- Ti4PdCu in Cmmm: MACE-MPA-0 (machine-learned potential) heat of formation -0.29 eV/atom
- Ti6AlSn in P-3m1, 2 + 2 superlattice: r2SCAN+SOC (remark: doubtful: it includes the strain energy of another functional's geometry) heat of formation -0.32 eV/atom
- Er2B3C2 in Cmmm: HSE06 hybrid DFT density of electronic states g(E) within roughly 0.4 eV on either side of the Fermi level 0.228 states/eV per atom, spin polarization near EF 3.03 %, maximum local spin moment 3.013 μB
- ordered NbMo2.5W2.5 in P2/m, no. 10, 1 + 1 superlattice: HSE06 hybrid DFT computed band gap Eg 0.00 eV
- VZnAlGa in Pmm2, no. 25, 2 + 2 superlattice: vdW-DF density of electronic states g(E) within roughly 0.4 eV on either side of the Fermi level 0.582 states/eV per atom
- AlS in I4/mmm, no. 139: PET-OMAD-S (machine-learned potential) heat of formation -0.79 eV/atom
- Nb6GeSb in Pm-3, no. 200, 1 + 1 superlattice: MS-B86bl density of electronic states g(E) within roughly 0.4 eV on either side of the Fermi level 0.970 states/eV per atom
- Cu3Ag3In2 in R-3m, no. 166, 2 + 2 superlattice: DFT (PBEsol) heat of formation 0.02 eV/atom
- Cs3Rb3TeSe5 in P31m, no. 157, 1 + 1 superlattice: DFT-LDA mean atomic volume 38.1 A^3/atom
- TiSeS in R3m, no. 160, 2 + 2 superlattice: rev-vdW-DF2 mean atomic volume 20.4 A^3/atom
- Pt5Cd in Cmmm, no. 65: DFT (PBEsol) mean atomic volume 15.5 A^3/atom
- LaTeO in Cmce, no. 64: r2SCAN meta-GGA mean atomic volume 23.7 A^3/atom